Calculated properties

When an N atom (in C2H6N; bonded to 2 C, and to Si of the surface) of reacted Ta(NMe2)5 (split into C8H24FN4Ta (with F from the slab, with no bond to the surface) and C2H6N (on Si)) on F/Si(100)-(2×1) (1 ML, one F per dimer atom) (coverage 0.85 per nm²) is calculated with r2SCAN ΔSCF on r2SCAN+rVV10 geometries (remark: not checked against measurements; other products may be lower), the N 1s BE shift, ref. N bonded to 2 C and Ta in gaseous Ta(NMe2)5, averaged over 5 such atoms is 1.14 eV, the initial-state contribution to the N 1s core-level binding-energy shift relative to N bonded to 2 C and Ta in gaseous Ta(NMe2)5, averaged over 5 such atoms is 2.31 eV and the final-state (screening) part of the N 1s shift relative to N bonded to 2 C and Ta in gaseous Ta(NMe2)5, a mean over 5 such atoms is -1.17 eV.

When the aqueous cleavage of the Si-N bond of Si(NH2)2(OH)-NHSiH3 (a cluster model of silicon nitride) by NH2OH (by its O) (3 further explicit waters, etchant at 1 mol/L, an alternative to the lowest path found, associative path) is calculated with r2SCAN-D4/SMD//B3LYP-D4 (remark: this method missed its lab check; ωB97M-V's Si-N barriers are far below those from measured etch rates), the free energy of activation ΔG<sub>act</sub> (25 °C, max. rise from reactants or any prior minimum) is 51.7 kJ mol⁻¹.

We ran r2SCAN+rVV10 on rev-vdW-DF2 geometries on an ordered monolayer of the alcohol C18H38O (R-OH → RO* + H*, R = octadecyl, H* on a surface anion) on pristine (10-10) face of GaN (4.06 molecules per nm², 2 per cell) (remark: not checked against measurements) and found that its grafting energy per molecule from the vapour onto the ungrafted surface (favourable when negative) is -4.12 eV.

When one impact of a neutral 50 eV Ar atom on structurally rearranged amorphous Si<sub>3</sub>N<sub>4</sub> surface bearing NH<sub>2</sub> and NH groups (incident along the normal, on a line that passes 1.32 Å from N 3.1 Å below the top and 1.86 Å from N 2.8 Å below the top, slab at 0 K) is calculated with r2SCAN molecular dynamics (remark: one trajectory, not a mean; a learned potential made the glass), the minimum projectile–H separation during the impact is 1.90 Å, the minimum projectile–N separation during the impact is 1.74 Å, the minimum projectile–Si separation during the impact is 1.41 Å, the maximum Si recoil energy in the slab is 12.04 eV, the maximum N recoil energy in the slab is 10.38 eV and the maximum H recoil energy in the slab is 1.79 eV.